Simulation summary

DFT-r2SCAN gives Ba9NiCu2Si15 [P-62m] a net magnetic moment of 0.00 μB/atom.
DFT-r2SCAN gives RbMgAlF6 [Imma] a net magnetic moment of 0.00 μB/atom.
DFT-HSE06 predicts that ordered Ga0.5Al0.5N [Pmn2_1] has a net magnetic moment of 0.00 μB/atom.
r2SCAN+D4 predicts that RhTe3 [Pmma] has a net magnetic moment of 0.00 μB/atom.
DFT-r2SCAN predicts that K2TiWO6 [R3m] has a net magnetic moment of 0.00 μB/atom.
DFT-r2SCAN predicts that Y3ZrTe4 [Pm-3m] has a net magnetic moment of 0.00 μB/atom.
DFT-r2SCAN predicts that Zr3Cd2 [I4/mmm] (remark: the magnetic order is undecided) has a net magnetic moment of 0.15 μB/atom.
DFT-r2SCAN predicts that NbMoB4 [Immm] has a net magnetic moment of 0.00 μB/atom.
DFT-r2SCAN gives Rb2Au3 [Immm] a net magnetic moment of 0.00 μB/atom.
DFT-r2SCAN predicts that NiO2 [Pnnm] has a net magnetic moment of 0.00 μB/atom.
DFT-r2SCAN predicts that KBCH6 [R3m] has a net magnetic moment of 0.00 μB/atom.
r2SCAN+rVV10 gives CaY2Te7 [Cmmm] a net magnetic moment of 0.00 μB/atom.